Computed values

Na2ZnTaO4 (No. 187) | GGA-PBE | density of states N(E) averaged over approximately EF ± 0.2 eV 0.133 states/eV per atom
CoPd2NiGe4 (No. 6), ε_biax = +2% in the (001) plane | r2SCAN+rVV10 | density of states N(E) averaged over approximately EF ± 0.2 eV 0.316 states/eV per atom
MoNi (P4/mmm), +0.8% biaxial strain in the (001) plane | GGA-PBEsol | density of states N(E) averaged over approximately EF ± 0.2 eV 1.040 states/eV per atom | mean magnitude of the group velocity on the Fermi surface 3.965 10⁵ m/s | strain energy per atom 1.214 meV/atom | mean in-plane stress (negative in compression) 2.460 GPa
Hg2SSe (No. 166) | MS2 | density of states N(E) averaged over approximately EF ± 0.2 eV 0.440 states/eV per atom | mean magnitude of the group velocity on the Fermi surface 4.836 10⁵ m/s
CoAg2Cu (P-6m2) | GGA-PBE | density of states N(E) averaged over approximately EF ± 0.2 eV 0.706 states/eV per atom | mean magnitude of the group velocity on the Fermi surface 4.476 10⁵ m/s | spin polarization ratio near the Fermi energy -54.86 % | largest local magnetic moment (spin contribution) 1.803 μB
NbW (No. 221) | GGA-PBE | density of states N(E) averaged over approximately EF ± 0.2 eV 0.616 states/eV per atom | total-energy difference E − E_Cmme -0.780 meV/atom
AlB3N2P2 (No. 156), ε_biax = +1.2% in the (0001) plane | r2SCAN meta-GGA | density of states N(E) averaged over approximately EF ± 0.2 eV 0.167 states/eV per atom
HfZr2MoC2N2 (No. 8), ε_biax = +0.75% in the (001) plane | GGA-PBEsol | density of states N(E) averaged over approximately EF ± 0.2 eV 0.526 states/eV per atom | strain energy per atom 1.489 meV/atom | mean in-plane stress (negative in compression) 2.742 GPa